First-principles data

Calculations on a (101)-oriented Ca3ZrSi2O9 surface in #14 with DFT (r2SCAN) yield a surface energy σ of 1.1 J/m².
Calculations on the (20-21) surface of Hf2GaN in P63/mmc with DFT (r2SCAN) yield a surface energy σ of 1.8 J/m².
With DFT (r2SCAN), we obtain for a (112)-oriented Ta4BeB3 surface in #25 a surface energy σ of 3.6 J/m².
Calculations on the (013) surface of Nd3Bi7 in Immm with r2SCAN+rVV10 yield a surface energy σ of 0.8 J/m².
Calculations on a (010)-oriented SrPbTi2O6 surface in #38 with r2SCAN+U yield a surface energy σ of 1.1 J/m².
Calculations on the (010) surface of Ba4P2O in Cmce with DFT (r2SCAN) yield a surface energy σ of 0.5 J/m².
Calculations on the (211) surface of AlSb in F-43m with r2SCAN+rVV10 (remark: may be polar) yield a surface energy σ of 1.0 J/m².
Calculations on a (110)-oriented CrGeSbO6 surface in #102 with r2SCAN+U yield a surface energy σ of 1.4 J/m².